DFT results

An O atom (of a hydroxyl; neighbours Ga at 2.09 Å (which has 5 O), In at 2.11 Å (5 O), Zn at 2.23 Å (5 O); H at 0.991 Å; 0.99 Å from the defect) at interstitial H (charge +1; as a hydroxyl; nearest metals In at 2.5 Å, Ga at 2.6 Å, Ga at 2.7 Å, Zn at 2.7 Å and In at 3.0 Å) in amorphous InGaZnO4 (1 eV broadening, energy scale calibrated to ZnO's measured peak) was studied in LAK with a full core hole on r2SCAN geometries (remark: such values missed their lab check; a learned potential made the glass), where its oxygen K-edge XAS onset (0.25 Mb cross-section threshold) equals 533.18 eV, its E_centroid (O K-edge XAS, 528–548 eV) equals 539.22 eV, its O K-edge XAS peak position (1st of 2 peaks) equals 536.6 eV and its absorption peak position E_peak at the O K edge (peak 2 of 2) equals 538.8 eV.